When a Cl atom (in AlCl; bonded to Al) of the adsorbed product of the step O-H* + O-AlMeCl* → (O)2AlCl* + CH4 (earlier: AlMe2Cl monomer binds at O-H and loses Me as CH4) on hydroxylated hexagonal La2O3(0001), with 10.0 OH per nm² (coverage 0.83 per nm²) is calculated with r2SCAN ΔSCF on r2SCAN+rVV10 geometries (remark: its lab check passed, but had no case like this; one of several forms of this termination; the surface is metastable, as it has a lower form; the product may have lower forms; a little less sure, as it converged slowly), the EB(Cl 2p3/2) (adsorbate-free surface E_vac = 0, calibrated to one experimental line) is 202.57 eV.
When the reaction Ga-O + NH3 → Ga-NH2 + H-O of one molecule with one Ga-O bond in amorphous Ga2O3 (at one 1.79 Å bond picked for a low transition state and for a low product, with the attacked Ga bonded to 4 O, and the leaving O to 2 Ga at an angle of 103° to the bond) is calculated with PBE0-D3(BJ) on r2SCAN+rVV10 geometries (remark: a learned potential made the glass), the computed supercell bandgap at the Γ point prior to insertion of the molecule is 4.58 eV and the computed Γ-point band gap of the supercell in the pre-reaction complex is 4.57 eV.
When MoO₂F₂* → MoOF₂* + O* on Mo(110) precovered with 10.7 F/nm² (simulation cell of 1.12 nm² in the surface plane) is calculated with harmonic transition-state theory on rev-vdW-DF2 (remark: this method missed its lab check on clean surfaces' barriers; the layer rearranges into a higher form than its reference, and a lower one may exist; the layer has a lower arrangement that the search missed; only an estimate, as no saddle converged; may be too fast, as any rise to the separated fragments isn't counted), the log10 of the forward rate constant in s⁻¹ at 200 °C is 10.0, the log10 of the forward rate constant in s⁻¹ at 300 °C is 10.5 and the log10 of the forward rate constant in s⁻¹ at 400 °C is 10.8.
When an In atom (bonded to 5 O at 2.00 to 2.20 Å) in amorphous In-Ga-Zn-O (In:Ga:Zn = 5:1:3) (melt-quench model no. 6, without defects) is calculated with LAK on r2SCAN geometries (remark: such values missed their lab check, which had only other elements; a learned potential made the glass), the indium-115 quadrupolar coupling C_Q is -190 MHz.
When aqueous HF + H₃O⁺ attack on the Si-H bond of the SiGe model cluster Si(GeH₃)₃-H (3 more waters included explicitly, 1 mol dm⁻³ etchant with its components already associated, proceeds directly with no adduct) is calculated with r2SCAN-D4/SMD//B3LYP-D4 (remark: this method missed its lab check), the ΔG of the reactant complex vs. separated reactants (25 °C) is 31.3 kJ/mol, the Gibbs free energy of activation for Si–F bond formation, Si–H bond cleavage and 3 H transfers at 25 °C relative to the separated reactants is 99.2 kJ/mol and the ΔG of the product complex vs. separated reactants (25 °C) is -25.6 kJ/mol.
We ran HSE06 on a substitutional F impurity at the O site next to a substitutional Mg impurity at the Ti site (FO–MgTi) in rutile TiO₂ (space group P4₂/mnm) (charge 0, spin 1/2, about C1 symmetry, nucleus: O with 3 Ti at 1.93 to 2.06 Å, 2.69 Å from the atom with the most spin, mean of 2 alike) (remark: this charge is never the stable one) and found that its smallest-magnitude principal value of the ¹⁷O hyperfine tensor is -1.97 MHz, its principal component of A(¹⁷O) with the second-largest magnitude is -2.37 MHz, its largest-magnitude principal value of the ¹⁷O hyperfine tensor is -21.4 MHz and its core contribution to the ¹⁷O Fermi contact term is 5.32 MHz.
We ran RPBE on rescaled rev-vdW-DF2 geometries on the Si-terminated (021) surface of C49-TiSi₂ containing one Sb-on-Ti point defect at a depth of 1.0 Å (lattice parameters a < c < b, relaxed Sb sits off-site) (remark: the same calculation in rev-vdW-DF2 missed its lab check on pure metals; the real surface would probably be partly covered by its own adatoms; metastable, as the impurity lies lower away from the site; reference state: metastable, as a structure with a displaced host atom lies over 1 eV lower) and found that its energy change on moving the impurity to this site from an equivalent site 4.5 Å below the surface is -3.20 eV.
When the band of the bend of OH bonded to two Al (the 3rd highest in wavenumber of 3 such; 4 modes per cell) at the reacting site after the step O-H* + O-MoF5* → (O)2MoF4* + HF (earlier: MoF6 binds at O-H and loses F as HF) on hydroxylated α-Al₂O₃(0001) slab bearing 15.3 bridging OH per square nanometer of surface (lateral cell size 1.4 nm²) is calculated with r2SCAN+rVV10 (remark: not checked against measurements; the product may have lower forms), the infrared intensity I⊥ (per cell, field perpendicular to the surface plane) is 120 km/mol.
When an O atom (bonded to 1 Ga and 2 Zn at 1.82 to 2.03 Å) in amorphous In-Ga-Zn oxide (In:Ga:Zn = 1:4:1) (defect-free, quenched sample 5) is calculated with LAK on r2SCAN geometries (remark: such values missed their lab check; a learned potential made the glass), the C_Q(¹⁷O) is 4.36 MHz.
We ran rev-vdW-DF2 on *RuF₃ → *RuF₂ + *F on the Al/Ru-terminated RuAl(110) facet (remark: this method puts whole depositions too far uphill) and found that its surface reaction energy ΔE, each adsorbate in its own cell is -0.23 eV.
We ran RPBE on r2SCAN geometries on Mo on Ru's site in amorphous Ru50Ta50 (mean over sites) (remark: not checked against measurements; a learned potential made the glass; only 1 site gave a value; sites were chosen for an easy hop of the host's atom) and found that its vacancy binding energy, Eb, with a neighbouring Ru vacancy (positive if attractive) is -0.13 eV.
When an In atom (neighbours O at 2.02, 2.07, 2.10, 2.29 and 2.37 Å; nearest metal Zn at 2.78 Å; 2.72 Å from the defect) at an O vacancy with one H 3.6 Å away (charge 0; as H on metal; the missing O was bonded to 3 In; the metals nearest to the vacant site are In at 2.0 Å, In at 2.0 Å, In at 2.7 Å, In at 3.4 Å and In at 3.5 Å) in amorphous indium zinc oxide with an atomic In:Zn ratio of 2:1 is calculated with r2SCAN (remark: a learned potential made the glass; it may ionize in a larger cell; this form is never the stable one in HSE06), the s-orbital spin population in the atom's PAW sphere is -0.002 electrons, the p contribution to the atom's net spin in its projector augmented-wave (PAW) sphere is 0.002 electrons and the d-orbital spin population in the atom's PAW sphere is 0.005 electrons.
We ran HSE06 on an As vacancy decorated with 2 H near the interface of Al₂O₃ on an As-terminated In₀.₅Ga₀.₅As(001) substrate (1.1 Å into the In₀.₅Ga₀.₅As from its upper (001) interface with Al₂O₃, arsenic-terminated (interface 1)) (remark: one site in one model; the passivant doesn't stay bonded at the defect; its depth differs with its charge; this method missed its lab check) and found that its A_iso(115In) of the atom with the highest spin population, q = +4 is 2824.5 MHz.
We ran optB88-vdW//rev-vdW-DF2 on H₂ adsorbed on Ru(101̄5) precovered with 1.8 dmpd per nm² (1.69 nm² cell, dmpd: 2,4-dimethylpentadienyl) (remark: the same calculation in rev-vdW-DF2 missed its lab check on clean surfaces; an adsorbed state may be short-lived; it may split as it lands) and found that its adsorption energy (negative values indicate binding) is -0.47 eV.
When Mg cluster with 6 atoms on Ag(111) (most stable structure located, not reacted with the substrate) is calculated with RPBE (remark: the same calculation in r2SCAN+rVV10 missed its lab check), the Eb = [n E_adatom/slab − E_cluster/slab − (n − 1) E_slab]/n is 0.25 eV, the E_detach (one atom to an isolated adatom) is 0.40 eV, the excess energy per atom relative to the bulk metal is 0.19 eV, the average binding energy per atom of the supported cluster, free-atom reference (positive = bound) is 1.15 eV, the binding energy relative to separate adsorbed clusters of 4 and 2 atoms (positive if bound) is 0.66 eV and the binding energy relative to separate adsorbed clusters of 3 and 3 atoms (positive if bound) is 0.51 eV.
When a C atom (bonded to 2 H, O and C; one of 4 alike) of intact adsorbed Hf(OEt)4 on am-SiO₂ with a surface concentration of 4.1 Si-CH₃ moieties per nm² (θ = 0.34 nm⁻²) is calculated with r2SCAN+rVV10 (remark: one small patch, and a learned potential made the glass), the bond length d(C-H) is 1.10 Å, the bond length d(C-O) is 1.39 Å, the C–C bond length is 1.52 Å and the z coordinate relative to the highest non-hydrogen atom of the slab without adsorbate is 1.2 Å.
When an O atom (bonded to H and S) of intact adsorbed MeSO3H on pristine Co(0001) (θ = 1.19 nm⁻²) is calculated with RPBE ΔSCF on r2SCAN+rVV10 geometries (remark: its lab check passed, but had no case like this; at best metastable, as a reacted form is lower), the O 1s binding energy (referenced to the Fermi level, calibrated to one measured line) is 533.09 eV.
We ran PBEsol ΔSCF on r2SCAN+rVV10 geometries on an F atom (bonded to Hf of the surface) of reacted SiMe3F (split into C3H9Si (on O) and F (on Hf)) on clean m-HfO₂(1̄11) (θ = 0.76 nm⁻²) (remark: its lab check passed, but had no case like this; other products may be lower) and found that its EB(F 1s) (adsorbate-free surface E_vac = 0, calibrated to one experimental line) is 689.20 eV.
We ran r2SCAN+rVV10//rev-vdW-DF2 on solid Zr(C9H15N2Si)4 (C9H15N2Si has SMILES Cc1cc[n-]c(=N[Si](C)(C)C)c1) (molecular solid, space group: P1̄, formula units per primitive cell: 4) (remark: the same calculation in rev-vdW-DF2 missed its lab check on differences between like compounds) and found that its static sublimation energy without vibrational contributions is 187.6 kJ/mol and its sublimation enthalpy at 298 K from the static energy with a −2RT correction is 182.7 kJ/mol.
We ran r2SCAN on an extra Mo atom in amorphous Sc2O3 (charge +2, mean over cells' lowest sites) (remark: a learned potential made the glass; charge or spin leaves the guest in some cells) and found that its QTAIM charge of Mo is 1.75 e and its N↑ − N↓ is 3 μ_B.
We ran r2SCAN on PBEsol geometries on hafnium atoms randomly occupying aluminum lattice sites in Al (space group Fm3̄m) (2.9 defects per 100 lattice sites) and found that its approx. Al share of PDOS(EF) is 81 % and its approx. Hf share of PDOS(EF) is 19 %.
We ran DD-RSH-CAM on an interstitial C atom (Cᵢ) in Bi₃SbTe₆ (space group R3̄m) (alloy with ordered site occupancies) (remark: a lower state may be missing; a charge may not be stable; a further charge may be stable; this method missed its lab check) and found that its highest stable charge state is 4 e.
When V_O + H near the Al₂O₃/GaN(0001) interface (a-Al₂O₃/GaN(0001̄) N-face, interface 2, 1.1 Å into the a-Al₂O₃) is calculated with HSE06 (remark: one site in one model; the passivant doesn't stay bonded at the defect; its depth differs with its charge; this method missed its lab check), the A_iso(69Ga) of the atom with the highest spin population, q = 0 is 2134.8 MHz.
We ran HSE06 on O vacancy with added N near the amorphous Al₂O₃/amorphous InGaZnO₄ interface (0.6 Å from interface 1 on the amorphous Al₂O₃ side) (remark: one site in one model; the passivant doesn't stay bonded at the defect; its depth differs with its charge) and found that its total spin moment in charge state +5 is 0.00 μ_B, its d_min of the N atom (bond to O, q = +5) is 1.233 Å and its IAO charge of the N atom, charge state +5 is 0.34 e.
When the gas-phase dissociation LaCl2(NEt2) → LaCl(NEt2) + Cl is calculated with CCSD(T)//ωB97X-D3(BJ) (remark: not checked against measurements), the BDE(0 K) is 5.29 eV.
We ran HSE06 on Bᵢ migration in cubic CaF₂ (path: the lowest for long-range travel, charge -1) (remark: a rival form or path lies close; the supercell may bias an open shell's anisotropy; not checked against measurements) and found that its lowest principal value of the migration dipole tensor, P_saddle − ⟨P_ground⟩ with the ground state averaged over its orientations (positive when it dilates the lattice) is -4.5 eV, its intermediate principal value of the saddle-point elastic dipole tensor relative to the orientation-averaged ground state (positive = expansive) is -2.5 eV and its largest principal value of the saddle-point elastic dipole tensor relative to the orientationally averaged ground-state dipole tensor (positive for lattice expansion) is 6.7 eV.
When Arᵢ migration in Al₂Pt (space group Fm3̄m) (Ar on a Pt site with the Pt atom pushed out at rest, highest saddle for 3D diffusion, Ar coordinated by 2 Pt and 4 Al, host Al displaced from lattice sites) is calculated with r2SCAN, the q_Bader(Ar) is -0.08 e and the volume of the Ar atom's Bader basin is 18.7 Å³.
We ran HSE06 on Cl interstitial in 1:3:6 (In:Ga:Zn) amorphous In-Ga-Zn oxide (remark: a learned potential made the glass; not checked against measurements; a lower hop is often missed; one hop doesn't show how mobile it is) and found that its SD of the lowest hop barrier over sites, Cl hopping at charge -1 is 0.28 eV.
When the close-packed step with a square microfacet (A-step) on the Ti termination of the (111) surface of TiN (space group Fm3̄m) (stepped (113) surface, 4.3 Å terraces separated by unreconstructed monolayer-high steps, edge termination favored by PBEsol at the middle of the chemical potential range, least coordinated site N with 3 neighbors, 1.3 N atoms per period above the bulk-plus-terrace count) is calculated with LDA on rescaled PBEsol geometries (remark: the same calculation in r2SCAN+rVV10 missed its lab check; the unreconstructed terrace may be unstable against steps), the step energy per repeat unit at the midpoint of the pure-element chemical potential limits is -707 meV, the step energy per unit length at chemical potentials midway between the pure-element limits is -239.1 meV/Å, the E_step per period (Ti-rich, μ_Ti = μ of pure Ti) is 2197 meV and the E_step per period (N-rich, μ_N = μ of pure N) is -3611 meV.
We ran LC-ωPBE-D3(BJ)/SMD//B3LYP-D4 on Ge-Sn bond oxidation in GeSn (modeled as a Ge(OH)₃-SnH₃ cluster) by peracetic acid (PAA) in aqueous solution (3 additional explicit water molecules, 1 M etchant, stepwise oxidation) (remark: this method missed its lab check) and found that its Δ‡G at 25 °C (greatest increase from the reactants or any preceding local minimum) is 118.2 kJ/mol and its log10 of the pseudo-first-order Eyring rate constant per bond in s⁻¹ at 25 °C and 1 mol/L etchant is -7.9.
We ran r2SCAN on an O vacancy with added 2 F near the interface of SiO2 on relaxed Si0.5Ge0.5(001) (0.0 Å from interface 1 on the amorphous SiO₂ side) (remark: one site in one model; not checked against measurements) and found that its binding energy (positive if bound) relative to 2 separate atoms of interstitial F 8.8 Å into the Si0.5Ge0.5 (Fermi level at the VBM of Si0.5Ge0.5) is 3.78 eV, its binding energy (positive if bound) relative to 2 separate atoms of interstitial F 8.8 Å into the Si0.5Ge0.5 (Fermi level at mid-gap of Si0.5Ge0.5) is 4.21 eV and its binding energy (positive if bound) relative to 2 separate atoms of interstitial F 8.8 Å into the Si0.5Ge0.5 (Fermi level at the CBM of Si0.5Ge0.5) is 3.62 eV.
We ran r2SCAN+rVV10 with HSE06 band edges on a substitutional Si impurity at the Sb site (SiSb) in Al₂SbAs (space group P4̄m2) (alloy with ordered site occupancies) (remark: this method missed its lab check) and found that its highest stable charge state is 0.00 e and its lower end of the stable charge-state range is -1 e.